Task: estimate the HSE06 result for Pd on Si's site in amorphous Si2N2O (mean over sites) (remark: this method missed its lab check in oxides; a learned potential made the glass; only 3 of 6 sites gave a value).
Answer: vertical charge transition level above the VBM, charge 0 to +1 -0.16 eV

Task: estimate the r²SCAN result for tetragonal Mo2FePt [P4/mmm, #123].
Answer: principal EFG component V_zz at the Pt site -5.17 ×10²¹ V/m² and Pt-site field-gradient asymmetry parameter 0.00